ZrMnSi2 [No. 71] by r²SCAN -> calculated E_gap 0.0 eV
GaAlBi2 [No. 122] by a learned potential, on slabs that it relaxed and DFT didn't -> Wulff-averaged surface energy from slabs optimized by a machine learning interatomic potential without DFT relaxation 0.56 J m⁻², area fraction of the dominant facet family in the Wulff shape (MLIP-relaxed slabs, no DFT relaxation) 36 %, flatness of the Wulff construction from slabs optimized with a machine-learned interatomic potential and not with DFT 1, elongation of the Wulff polyhedron based on surface slabs relaxed by a machine-learned force field instead of DFT 1.01, Wulff shape sphericity (MLIP-relaxed slabs, no DFT relaxation) 0.96
Sr3Mg4Si4 [No. 71], C interstitial (C_i) by r²SCAN -> excess volume of the cell with one added C atom over the pristine cell 13.0 Å^3, ΔM_tot of the cell on adding one C atom 0.35 μ_B
Li4OI2 [No. 139] by r2SCAN+rVV10 -> magnetic moment 0.0 μB per atom